DFT results

| crystal | symmetry | theory | maximum site-projected spin moment [μB] |
|---|---|---|---|
| PbFe2TiO6 | R3 | TPSS | 3.739 |